First-principles data

crystal  space group  system  functional  remark  result
CdH2O2  #164  2D sheet, 3 ML  rev-vdW-DF2  doubtful  hole mass (harmonic mean over directions) 1.092 m_e
WMoS2Se2  #6  -  rev-vdW-DF2  -  hole mass (harmonic mean over directions) 0.818 m_e
Li2Pd4BiAsO8  #99  -  DFT-PBE  -  hole mass (harmonic mean over directions) 0.986 m_e; energy of mixing from LiPd2BiO4 and LiPd2AsO4 in the P4/nmm structure -1.392 meV/atom
WMoO6  Pm  -  DFT (LDA)  doubtful  hole mass (harmonic mean over directions) 1.730 m_e
Sc4Y2AlGaN8  #69  -  DFT-PBEsol  -  hole mass (harmonic mean over directions) 0.355 m_e; energy of mixing from Sc2YGaN4 and Sc2YAlN4 in the Pmmm structure -1.997 meV/atom
r-BN  R3m  -  DFT (LDA)  -  hole mass (harmonic mean over directions) 0.891 m_e
YGaAlN3  #4  -  DFT-PBE  -  hole mass (harmonic mean over directions) 1.360 m_e
GaS  #186  -  DFT (LDA)  -  hole mass (harmonic mean over directions) 0.352 m_e
Mg2TiGeO6  #146  -  DFT (LDA)  -  hole mass (harmonic mean over directions) 1.540 m_e; highest zone-centre vibration of the computed cell 710.3 cm⁻¹; energy of mixing from MgGeO3 and MgTiO3 in the R-3 structure 26.35 meV/atom
Cd3ZnSe2Te2  #35  -  DFT-PBEsol  -  hole mass (harmonic mean over directions) 0.139 m_e; shear modulus (Hill average) 16.66 GPa; Young's modulus (Hill average) 44.85 GPa; Poisson's ratio (Hill average) 0.346; longitudinal speed of sound in a polycrystal 3.507 km/s; transverse speed of sound in a polycrystal 1.702 km/s
AlInSc3N5  #44  -  optB88-vdW  -  hole mass (harmonic mean over directions) 0.472 m_e
BaSr2Sn3O9  #164  -  DFT-PBE  doubtful  hole mass (harmonic mean over directions) 1.022 m_e
Hf3S5Se  #146  2D sheet, 2 ML  DFT (LDA)  -  hole mass (harmonic mean over directions) 0.223 m_e
Ag2ZnSiSO3  Pc  -  DFT-r2SCAN  -  hole mass (harmonic mean over directions) 2.196 m_e
Mg3CdH6F2  #38  -  DFT-PBEsol  -  hole mass (harmonic mean over directions) 0.874 m_e; energy of mixing from Mg3CdF8 and Mg3CdH8 in the Cmmm structure -9.741 meV/atom
Pb4SnSe4Te  R3m  -  vdW-DF2  doubtful  hole mass (harmonic mean over directions) 0.103 m_e